Simulation summary

According to r²SCAN, iridium antimonide (IrSb$_2$) (P2$_1$/c, No. 14) has a 1D u$_{rms}$(Ir) at 298 K of 0.057 Å and a 1D u$_{rms}$(Sb) at 298 K of 0.064 Å.

According to r2SCAN+rVV10 and r2SCAN, CuAu-ordered InAlAs$_2$ (P$\bar{4}$m2, No. 115) has a strongest IR peak position of 340 cm-1, an absolute infrared intensity of the most intense band of 573 km/mol, a total IR intensity of 1106 km/mol and an ω$_{LO}$,max of 371 cm-1.